2H-AlN, Sb substitutional on N (Sb_N), charge +3, spin 3/2, about C3v symmetry, nucleus: Al with 4 N at 1.87 to 1.98 Å, 1 Sb at 2.54 Å and 3 Al at 2.55 Å, 2.54 Å from the atom with the most spin by DFT-HSE06 (remark: the ground state is unsure) -> quadrupole coupling eQVzz/h of ²⁷Al 8.42 MHz, field-gradient asymmetry η 0.00, net spin on the atom (in its Voronoi cell) 0.042 electrons, net s spin on the atom (in its PAW sphere) -0.004 electrons, net p spin on the atom (in its PAW sphere) 0.002 electrons, net d spin on the atom (in its PAW sphere) 0.013 electrons